Simulation summary

Within MACE-MPA-0 (machine-learned potential), TaTe2Se2 (Pma2) is found to have an enthalpy of formation of -0.40 eV atom⁻¹.
Hf2ZrW3N6 (P3, No. 143) was studied in LAK (remark: doubtful: it includes the strain energy of another functional's geometry), where its enthalpy of formation equals -1.05 eV atom⁻¹.
Within SOGGA, TiWNiCu (P4mm, No. 99) (remark: doubtful: it includes the strain energy of another functional's geometry) is found to have an enthalpy of formation of 0.01 eV atom⁻¹.
Ba4SnGeBi4 (Cm) was studied in GAM, where its enthalpy of formation equals -0.40 eV atom⁻¹.
Within PBEsol, ordered Rb2.5K1.5ThSe4 (P1, No. 1) is found to have an enthalpy of formation of -1.34 eV atom⁻¹.
Y2Cr2CoAl (C2/m, No. 12) was studied in r²SCAN (remark: doubtful: it includes the strain energy of another functional's geometry), where its enthalpy of formation equals 0.19 eV atom⁻¹.
SbPS4 (C222_1, No. 20) was studied in SevenNet-l3i5+D3(BJ) (machine-learned potential), where its enthalpy of formation equals -0.29 eV atom⁻¹.
La6C2BiSb (Fm-3m, No. 225) was studied in MACE-MPA-0 (machine-learned potential), where its enthalpy of formation equals -0.58 eV atom⁻¹.
Within HSE06, Ba2Zn2Al (C2/m, No. 12) (remark: doubtful: it includes the strain energy of another functional's geometry) is found to have an enthalpy of formation of -0.17 eV atom⁻¹.
Lu2Si2O7 (P2_1/c, No. 14) was studied in r²SCAN, where its enthalpy of formation equals -3.49 eV atom⁻¹.
Within RPA@r2SCAN, MgGaAlO4 (Imma) (remark: doubtful: it includes the strain energy of another functional's geometry) is found to have an enthalpy of formation of -2.89 eV atom⁻¹.
Within PBEsol, AuCuSn2 (R-3, No. 148) is found to have an enthalpy of formation of -0.13 eV atom⁻¹.
Cs2AcYTe4 (Imm2) was studied in MACE-MPA-0 (machine-learned potential), where its enthalpy of formation equals -1.47 eV atom⁻¹.
A two-dimensional crystal of ordered MoS1.25Se0.5Te0.25 (Pm, No. 6) (1-layer) was studied in PET-MAD-S 1.6+D3(BJ) (machine-learned potential), where its enthalpy of formation equals -0.80 eV atom⁻¹.
Within PBEsol, MnNi4Si4Ge2 (C2) is found to have an enthalpy of formation of -0.23 eV atom⁻¹.
Ni8ZnSi2 (Immm) was studied in LDA (remark: doubtful: it includes the strain energy of another functional's geometry), where its enthalpy of formation equals -0.37 eV atom⁻¹.